Calculated properties

Crystal, Space group, Case, Functional, Volume [Å³ per atom]
BaSrZrHfO6, Pmmm, at 2.5 GPa, PBEsol, 14.0
FeCoNi2Si8 (iron cobalt nickel silicide), P4mm, -, PBE, 13.0
C3 Ge3 Si2, P3m1, -, PBEsol, 14.3
HfV4C3 (hafnium vanadium carbide), P6_3/mmc, -, PET-MAD-S 1.6 (machine-learned potential), 11.2